{"compound": "Ba3Cu4P4", "space_group": "P-3m1", "method": "HSEsol", "electronic DOS in a window of about ±0.4 eV centered on the Fermi energy [states/eV per atom]": 0.326}
{"compound": "WCrMn4", "space_group": "F-43m, No. 216", "method": "HSE06", "electronic DOS in a window of about ±0.4 eV centered on the Fermi energy [states/eV per atom]": 0.894}
{"compound": "CaAu2Al", "space_group": "Pnma, No. 62", "system": "point defect In(Al), 1-in-8 replacement", "method": "r²SCAN-L", "electronic DOS in a window of about ±0.4 eV centered on the Fermi energy [states/eV per atom]": 0.348}
{"compound": "Sr2Ni3", "space_group": "Cmce", "system": "(110) surface, 4.5 Å film", "method": "PBEsol", "electronic DOS in a window of about ±0.4 eV centered on the Fermi energy [states/eV per atom]": 1.568}
{"compound": "NbW3Mo8", "space_group": "Cmmm, No. 65", "system": "vanadium-on-molybdenum substitution (next to 6 Mo and 2 Nb), V doping level: 4.17%", "method": "HSE06", "remark": "doubtful", "electronic DOS in a window of about ±0.4 eV centered on the Fermi energy [states/eV per atom]": 0.390}
{"compound": "TiCu2", "space_group": "P6/mmm, No. 191", "method": "r2SCAN", "electronic DOS in a window of about ±0.4 eV centered on the Fermi energy [states/eV per atom]": 0.658}
{"compound": "Nb5MoSn2", "space_group": "P-4m2, No. 115", "system": "vanadium-on-niobium substitution (site 1 of 2), V doping level: 5%", "method": "r2SCAN", "electronic DOS in a window of about ±0.4 eV centered on the Fermi energy [states/eV per atom]": 0.947}
{"compound": "Ti2CuAl", "space_group": "P3m1, No. 156", "system": "neutral point defect v(Ti) (site 4 of 4), 32-atom supercell", "method": "PBEsol", "electronic DOS in a window of about ±0.4 eV centered on the Fermi energy [states/eV per atom]": 0.873}
{"compound": "AuCu4Zn4", "space_group": "I4/mmm, No. 139", "system": "point defect Hg(Zn), 1-in-12 replacement", "method": "HSE06", "electronic DOS in a window of about ±0.4 eV centered on the Fermi energy [states/eV per atom]": 0.240}
{"compound": "VMoSb4", "space_group": "Cm", "method": "r²SCAN+SOC", "electronic DOS in a window of about ±0.4 eV centered on the Fermi energy [states/eV per atom]": 0.481}
{"compound": "Cr4SnSe8", "space_group": "F-43m, No. 216", "system": "neutral point defect Sn(Se) (3-fold site), 26-atom supercell", "method": "HSE06", "electronic DOS in a window of about ±0.4 eV centered on the Fermi energy [states/eV per atom]": 0.181, "spin polarization near the Fermi level [%]": -15.78, "net spin magnetization integrated over the cell [μ_B]": 25.44, "largest atomic spin magnetic moment [μ_B]": 3.363}
{"compound": "Ta2Nb4As3P3", "space_group": "Cm, No. 8", "method": "r²SCAN+rVV10+SOC", "electronic DOS in a window of about ±0.4 eV centered on the Fermi energy [states/eV per atom]": 0.225}
{"compound": "CaPtGeSi2", "space_group": "I4mm, No. 107", "system": "point defect Pb(Ge), 1-in-9 replacement", "method": "HSE06", "electronic DOS in a window of about ±0.4 eV centered on the Fermi energy [states/eV per atom]": 0.244}
{"compound": "La2Ir5Ni5", "space_group": "Pmmm, No. 47", "system": "point defect Ag(Ir) (next to 4 Ir and 4 Ni), Ag doping level: 10%", "method": "r2SCAN", "electronic DOS in a window of about ±0.4 eV centered on the Fermi energy [states/eV per atom]": 0.904}
{"compound": "Cu6Zn", "space_group": "R-3, No. 148", "system": "point defect Hg(Zn), 1-in-4 replacement", "method": "LDA", "electronic DOS in a window of about ±0.4 eV centered on the Fermi energy [states/eV per atom]": 0.291}
{"compound": "ZrCuGa", "space_group": "F-43m, No. 216", "system": "point defect Ti(Zr), 1-in-8 replacement", "method": "HSE06", "electronic DOS in a window of about ±0.4 eV centered on the Fermi energy [states/eV per atom]": 0.185}
{"compound": "CsK3Hf4Te8", "space_group": "R3m", "method": "LDA", "electronic DOS in a window of about ±0.4 eV centered on the Fermi energy [states/eV per atom]": 0.500}
{"compound": "LaPt4Ag", "space_group": "F-43m, No. 216", "system": "point defect Cd(Ag), 1-in-4 replacement", "method": "LDA", "electronic DOS in a window of about ±0.4 eV centered on the Fermi energy [states/eV per atom]": 0.538}
{"compound": "Mg3RhAg2", "space_group": "P-3m1, No. 164", "method": "mTASK", "electronic DOS in a window of about ±0.4 eV centered on the Fermi energy [states/eV per atom]": 0.276}
{"compound": "Ti3GaC", "space_group": "C2/m", "system": "Mg substituting for Ti (next to 1 C), 1 in 18", "method": "PBEsol", "electronic DOS in a window of about ±0.4 eV centered on the Fermi energy [states/eV per atom]": 0.737}
{"compound": "Na2MnNiO4", "space_group": "P2/m", "method": "PBEsol", "remark": "doubtful: the moment doesn't fit the electron count, so bands are partly filled on this k-mesh", "electronic DOS in a window of about ±0.4 eV centered on the Fermi energy [states/eV per atom]": 0.308, "spin polarization near the Fermi level [%]": -9.32, "largest atomic spin magnetic moment [μ_B]": 2.657}
{"compound": "UFe2P2", "space_group": "I4/mmm, No. 139", "system": "point defect Nb(U), 1-in-5 replacement", "method": "LDA", "electronic DOS in a window of about ±0.4 eV centered on the Fermi energy [states/eV per atom]": 1.343, "net spin magnetization integrated over the cell [μ_B]": 0.000, "largest atomic spin magnetic moment [μ_B]": 0.000}
{"compound": "rock-salt ScSe", "space_group": "Fm-3m", "method": "r²SCAN+SOC", "electronic DOS in a window of about ±0.4 eV centered on the Fermi energy [states/eV per atom]": 0.633}
{"compound": "CrMoPt2Ni12", "space_group": "Cmmm, No. 65", "method": "HSE06", "electronic DOS in a window of about ±0.4 eV centered on the Fermi energy [states/eV per atom]": 0.429, "spin polarization near the Fermi level [%]": -10.77, "largest atomic spin magnetic moment [μ_B]": 3.345}
{"compound": "Hf2Nb2Ti3C7", "space_group": "R-3m, No. 166", "method": "HSE12s", "electronic DOS in a window of about ±0.4 eV centered on the Fermi energy [states/eV per atom]": 0.150}
{"compound": "TiCrC2", "space_group": "P63/mmc, No. 194", "system": "point defect Si(C), 1-in-16 replacement", "method": "LDA", "electronic DOS in a window of about ±0.4 eV centered on the Fermi energy [states/eV per atom]": 0.379}
{"compound": "MgHfNi4", "space_group": "F-43m", "system": "neutral H interstitial, 24-atom cell", "method": "N12", "electronic DOS in a window of about ±0.4 eV centered on the Fermi energy [states/eV per atom]": 0.696}
{"compound": "MgAg2AsS4", "space_group": "I-4, No. 82", "method": "AM05", "electronic DOS in a window of about ±0.4 eV centered on the Fermi energy [states/eV per atom]": 0.309}
{"compound": "Ti2MnSe4S2", "space_group": "C2/m, No. 12", "method": "r2SCAN", "electronic DOS in a window of about ±0.4 eV centered on the Fermi energy [states/eV per atom]": 0.242, "spin polarization near the Fermi level [%]": 30.37, "largest atomic spin magnetic moment [μ_B]": 3.179}
{"compound": "Pt3Sn2", "space_group": "Cmcm", "system": "neutral Sn vacancy (8-fold site), 30-atom cell", "method": "HSE06", "electronic DOS in a window of about ±0.4 eV centered on the Fermi energy [states/eV per atom]": 0.322}
{"compound": "ZrPd9Au2", "space_group": "P4/mmm", "system": "Ag substituting for Au, 1 in 4", "method": "LDA", "electronic DOS in a window of about ±0.4 eV centered on the Fermi energy [states/eV per atom]": 0.862}
{"compound": "La2PdGe2", "space_group": "C2/m", "method": "PBEsol", "electronic DOS in a window of about ±0.4 eV centered on the Fermi energy [states/eV per atom]": 0.672}